First-principles data

| Compound | Symmetry | System | Functional | Remark | Result |
|---|---|---|---|---|---|
| [Ni(C6H15NO3)(H2O)2]²⁺ complex in water | - | octahedral, triplet, ligand bound by 3 alcohol OH and 1 amine N, protonated at coordinated alcohol O ×3; ligand, in any protonation state: triethanolamine | B3LYP-D4/C-PCM with no outer waters | - | O–H distance for the bond involving the most positive hydrogen atom 0.971 angstrom; ZPVE 724.6 kJ mol⁻¹; ligancy of Ni 6 |
| wz-GaN:Be,Hf with 12.5% Be and 12.5% Hf as percentages of all cation sites | - | fully relaxed, single Ga36Be6Hf6N48 SQS | GGA-PBEsol | not checked against measurements | electromechanical coupling factor kt² 8.7 % |
| gaseous TiF4(CO) | - | name: carbonyltetrafluorotitanium | binary-encounter-Bethe (BEB) theory on Hartree-Fock orbitals with an ωB97M-V threshold | not checked against measurements; its ionization threshold is unsure; Hartree-Fock's electronic state may differ from DFT's | total electron-impact ionization cross section Q_ion(200 eV) 8.07 Å²; total electron-impact ionization cross section Q_ion(500 eV) 5.43 Å²; total electron-impact ionization cross section Q_ion(1000 eV) 3.49 Å² |
| tetragonal (P42/nmc) ZrO2 with Ga on 6.25% of the cation sites and compensating vacancies on 1.56% of the O sites | - | clamped to the polar phase's (001) plane at -1% biaxial strain, in its own lowest orientation, one quasi-random Zr30Ga2O63 cell | r2SCAN+rVV10 | not checked against measurements | one third of the trace of the optical dielectric tensor 5.02 |
| InGaZnO4 (amorphous, low density, 4.75 g/cm³) | - | O atom (bonded to 2 In and 1 Ga; 3.37 Å from the defect) at an O vacancy (charge +2; the missing O was bonded to 3 In; nearest metals In at 2.3 Å, In at 2.5 Å, In at 2.7 Å, Ga at 3.2 Å and Ga at 3.6 Å) | LAK on r2SCAN geometries | such values missed their lab check; a learned potential made the glass | ¹⁷O quadrupole coupling constant (C_Q) 4.10 MHz |
| yttrium-doped wurtzite Al0.67Sc0.33N (16.7% of cation sites) | - | (0001) thin film under +3% biaxial strain, one quasirandom Al24Sc16Y8N48 supercell | DFT-LDA | not checked against measurements | a lattice parameter 3.494 angstrom; unit-cell parameter c 4.614 angstrom |
| dissociative ionization of gas-phase TaO(NH2)3 by electron impact to give Ta(NH2)3⁺ + O + 2e⁻ | - | - | B2GP-PLYP-D3(BJ)//ωB97X-D3(BJ) | not checked against measurements | thermodynamic energy threshold E_thr at 0 K 14.10 eV |
| c-Ge (Fd-3m) at a substitutional B doping level of 3.4×10²⁰ cm⁻³ (atomic fraction 0.781%) | - | periodic dopants in charge state q = 0, undoped lattice parameters from r2SCAN, w/o SOC, CB edge taken as Ec(L) | r²SCAN | not checked against measurements | dopant scattering strength for holes 0.28 eV from the band edge at scattering vector 0.48 Å⁻¹, as rms matrix element times cell volume 16 eV Å³ |
| CuAu-type InGaAs2 | - | Hf-on-Ga substitution, In and Ga in alternate (001) planes (the real alloy is mostly random), charge +1, atom: As with 1 Ga at 2.50 Å, 1 Hf at 2.58 Å and 2 In at 2.66 Å, 2.6 Å from the defect | r²SCAN | - | ground-state Bader charge of As -0.95 e; Bader charge difference Δq of As (defective minus pristine crystal) -0.26 e |
| bare Co(0001) surface | - | reaction MoO2Cl2 → MoO2Cl* + Cl* at a full inhibitor layer of (dimethylamino)trimethylsilane (bound by SiMe3(NMe2) → SiC5H14N* + ½ H2; 2.0 per nm²), less one molecule per cell,, at a gas pressure of 10 Pa, in a 1.47 nm² simulation cell | transition-state theory on optB88-vdW//r2SCAN+rVV10 | not checked against measurements; an upper limit; with estimated vibrations | log10 γ (γ = reaction probability per collision) at 400 °C 0.0 |
| Pca2_1 HfO2 (111) slab in vacuum (5 cation layers) | - | polar axis: c, cell: 1x2 (90 Å²), adsorbates: OH⁻ (positive face) and H⁺ (negative face), pairs per cell: 1 | r2SCAN+rVV10 | not checked against measurements | cation layer 1–2 spacing (numbering from the +P face) 2.953 angstrom; cation layer 2–3 spacing (numbering from the +P face) 2.944 angstrom; cation layer 3–4 spacing (numbering from the +P face) 2.947 angstrom; cation layer 4–5 spacing (numbering from the +P face) 2.933 angstrom |
| silicon | Fd-3m, cubic | under (110)[001] shear, all other stress components relaxed | r²SCAN | on a k-mesh that may miss the band edges | theoretical Eg at 0% strain in shear 0.80 eV; theoretical Eg at 1.4% strain in shear 0.72 eV; theoretical Eg at 3.5% strain in shear 0.56 eV; theoretical Eg at 7% strain in shear 0.23 eV; theoretical Eg at 10.5% strain in shear 0.00 eV; theoretical Eg at 14% strain in shear 0.00 eV |
| wurtzite AlN doped with 25% Sc on the cation sites, with the dopants aligned in continuous columns along the c axis | - | unstrained Al36Sc12N48 supercell | DFT-LDA | - | piezoelectrically stiffened longitudinal sound velocity along the c axis 9.29 km s⁻¹ |
| LuRhIn | Pnma | r2SCAN structure, axes b < a < c | r²SCAN | - | resistivity–mean free path product for transport along a, constant-λ approximation 18.0 ×10⁻¹⁶ Ω m²; ρλ along the b axis at constant λ 11.2 ×10⁻¹⁶ Ω m²; ρ₀λ product along c (constant mean free path approximation) 38.1 ×10⁻¹⁶ Ω m²; ρλ product (constant mean free path, from the direction-averaged conductivity) 17.6 ×10⁻¹⁶ Ω m² |
| the reaction Ni(CH3CH(CH2)CH3)Cl* → Ni(CH3C(CH2)CH3)Cl* + H* on Al/Ni-terminated NiAl(110) | - | - | rev-vdW-DF2 | the barrier may be too low, as DFT didn't follow the whole path | stretched C-H bond length in the TS geometry (bond breaking) 1.45 angstrom; magnitude of the imaginary vibrational wavenumber at the saddle point, slab kept rigid 778 1/cm; q_Bader(ads) at the TS -0.95 e; E_ZPE(TS) − E_ZPE(IS) -0.11 eV |
| SiH4 on clean GaN(10-10) | - | molecularly adsorbed at 1.01 per nm² | RPBE-D3//r2SCAN+rVV10 | not checked against measurements; at best metastable, as a reacted form is lower in r2SCAN+rVV10 | ΔE_ads (negative means binding) -0.42 eV |
| grain-boundary Ti in fcc Cu (Σ7 twist, (111) plane) | - | 1 solute atom per 1.16 nm² | r²SCAN | only its sign was checked against measurements | Rice-Wang change in cleavage work per impurity atom (negative when embrittling), impurity left in place on cleavage 0.43 eV; ΔW_sep per unit area, no solute redistribution after cleavage 0.06 J/m^2 |
| bare TiN(100) | - | tricarbonyl(trimethylenemethane)ruthenium adsorbed on a full inhibitor layer of thiophene (bound by thiophene → C4H3S* + ½ H2; 3.9 per nm²), less one molecule per cell,, 1.78 nm² cell, gas at 10 Pa | transition-state theory on r2SCAN+rVV10 | not checked against measurements; with estimated vibrations | log10 of the fractional coverage of physisorbed or chemisorbed intact molecules in equilibrium with the gas at 250 °C, not counting reactions -1.5 |
| reaction Ru(acac)2(CO)2(g) + chd(g) → Ru(s) + cyclo[CH2CH2CH2CH2CHCH](g) + 3 C2H4(g) + 6 CO(g) | - | acac: acetylacetonate, chd: 1,3-cyclohexadiene | RPBE//rev-vdW-DF2 | this method missed its lab check, putting depositions too far uphill | ZPE-uncorrected reaction energy (electronic energies only) 5.89 eV; reaction free energy ΔG(T = 200 °C, pi = 1 bar for each gas) -0.69 eV; reaction free energy ΔG(T = 300 °C, pi = 1 bar for each gas) -1.93 eV; reaction free energy ΔG(T = 400 °C, pi = 1 bar for each gas) -3.15 eV |
| rearranged form of fluorinated rutile TiO2(110), with terminal F and bridging F, after replacing 3.5 O per nm² by 2 F each | - | reaction O(surface) + F2(g) → 2 F(surface) + 1/2 O2(g), 1.15 nm² slab cell | rev-vdW-DF2//r2SCAN+rVV10 | not checked against measurements; a rebuilt layer, which a real surface needn't reach; sensitive to the slab's thickness | mean energy change of the reaction on going from zero to this coverage -3.79 eV |
| rutile germanium dioxide | - | Zr-on-Ge substitution, most favourable atomic arrangement for each defect charge | DD-r2SCAN | not checked against measurements | Ω_rel at q = 0 10.9 Å3; dE_f/dε for biaxial strain in the (001) plane, tension positive, q = 0 -189 meV/%; strain derivative of the defect formation energy under uniaxial tension along [100], charge state 0 -50 meV/% |
| amorphous In-Zn-O with In:Zn = 1:3 | - | In atom (neighbours O at 2.09, 2.09, 2.18, 2.20 and 2.22 Å; nearest metal Zn at 2.96 Å; 4.6 Å from the defect) at interstitial H (charge 0; as H on metal; nearest metals Zn at 1.6 Å, Zn at 1.7 Å, Zn at 2.8 Å, In at 2.9 Å and Zn at 3.4 Å) | HSE06 on r2SCAN geometries | a learned potential made the glass; the structure isn't a minimum in HSE06; this form is never the stable one in HSE06 | l = 0 component of the spin population in the atom's PAW augmentation sphere -0.002 electrons; p-orbital spin population in the atom's PAW sphere -0.001 electrons; l = 2 spin population in the atom's PAW augmentation sphere 0.000 electrons |
| rhombohedral barium titanate | - | H-on-O substitution, using elemental reference phases for the atomic chemical potentials | r2SCAN with HSE06 band edges | not checked against measurements | defect formation energy with EF halfway between the VBM and CBM 2.96 eV; q minimizing the formation energy E_f(q) at EF = Eg/2 above the VBM 1 e |
| platinum dialuminide | Fm-3m, cubic | cubic fluorite phase, [110] tensile loading, zero lateral and shear stresses | r²SCAN | past the peak, where the crystal may have given way; past the first instability in r2SCAN | σ_true at 22.5% tensile strain 19.9 GPa |
| amorphous In-Zn-O with In:Zn = 1:1 | - | Zn atom (bonded to 4 O at 1.95 to 2.03 Å), defect-free, melt-quenched sample 2 | r²SCAN | such values missed their lab check; a learned potential made the glass | ⁶⁷Zn quadrupole coupling constant (C_Q) 22.7 MHz; asymmetry ηQ of the quadrupole coupling tensor 0.70 |
| reaction Rh(cyclo[CH2CHCHCHCHCH])(MeCp)* → Rh(MeCp)* + cyclo[CH2CHCHCHCHCH]* on Rh(111) | - | - | RPBE//rev-vdW-DF2 | the barrier may be too low, as DFT didn't follow the whole path; the barrier may be far too high, as the path may not begin at the reactant's lowest pose | energy barrier for the surface reaction from the adsorbed initial state 0.56 eV |
| O vacancy with 2 added H atoms near the amorphous HfO2/amorphous InGaZnO4 interface | - | z = 2.4 Å into amorphous InGaZnO4, with z = 0 at interface 1 | HSE | one site in one model; includes a wider rearrangement of the stack; a lower structure may be missing; not checked against measurements | total binding energy with respect to 2 isolated H atoms (positive = stable), with the charge state held at +2 4.83 eV |
| amorphous SiO2 with 4.1 OH/nm² | - | reaction O-H* + Zr(NMe2)4 → O-Zr(NMe2)3* + HNMe2 (with further changes of bonds; Zr(NMe2)4 = tetrakis(dimethylamido)zirconium), at a gas pressure of 10 Pa, in a 1.45 nm² simulation cell | transition-state theory on HSE06-D3(BJ)//r2SCAN+rVV10 | r2SCAN+rVV10 missed its lab check on sticking probabilities; an upper limit; no saddle was found; one patch of a glass that a learned potential made; other bonds change too; the slab has a lower form | lg(r_net / s⁻¹) per site, competing pathways excluded, T = 150 °C 4.2; lg(r_net / s⁻¹) per site, competing pathways excluded, T = 250 °C 4.1; lg(r_net / s⁻¹) per site, competing pathways excluded, T = 350 °C 4.1; lg(r_net / s⁻¹) per site, competing pathways excluded, T = 450 °C 4.1 |
| gas-phase reaction [GaH2(OH)]2 → 2 GaH2(OH) | - | - | a collision-limit estimate on PBE0-D3(BJ) | not checked against measurements | log10 of an upper bound on the high-pressure rate constant in s⁻¹ at 200 °C -0.2; log10 of an upper bound on the high-pressure rate constant in s⁻¹ at 300 °C 3.1; log10 of an upper bound on the high-pressure rate constant in s⁻¹ at 400 °C 5.4 |
| t-zirconia | - | W-on-Zr substitution | r2SCAN with HSE06 band edges | - | highest thermodynamically stable charge state 2 e; minimum stable charge q_min -4 e |
| gas-phase reaction Hf(MeCp)2(CH3)2 + cyclo[NHSiH2NHSiH2] → Hf(cyclo[NSiH2NHSiH2])(MeCp)2(CH3) + CH4 | - | second reactant: a molecular model of a silazane ring of two Si; surface modeled: silicon nitride | ωB97X-D3(BJ) | - | length of the newly formed Hf–N bond in the first product 2.07 angstrom; Hf–N Mayer bond order in the first product (new bond) 0.97; Hf Hirshfeld charge (first product) 0.56 e; interatomic distance R(H-C) of the newly created bond in the second product 1.10 angstrom; Mayer bond order (MBO) of the newly formed H–C bond in the second product 1.00 |
| aqueous cleavage of the Si-O bond of SiH-O at a corner of the cage Si4O6, whose other corners bear H (a cluster model of hydrogen silsesquioxane) by H3PO4 | - | 1 M etchant, 3 more waters treated explicitly, associative channel | ωB97M-V/SMD//B3LYP-D4 | this method missed its lab check | electronic energy ΔE of the prereaction complex referenced to the free reactants -34.3 kJ mol⁻¹; electronic energy ΔE of the first TS (formation of the silicon-oxygen bond) with the isolated reactants as zero -30.9 kJ mol⁻¹; electronic energy change on forming the intermediate adduct from the isolated reactants -28.2 kJ mol⁻¹; E_elec of transition state TS2 (Si–O cleavage with 2-fold H transfer) relative to the sum of the isolated reactant energies -14.5 kJ mol⁻¹; ΔE_elec of the product complex vs. separated reactants -110.3 kJ mol⁻¹ |